Computed values

GGA-PBEsol run on In4SOTe4 (space group Imm2, No. 44) (remark: doubtful: the cell and its end members may not have kept one structure) finished: energy of mixing ΔE_mix (reference states: In2STe2 and In2OTe2, both in space group I41md) = 0.981 meV atom⁻¹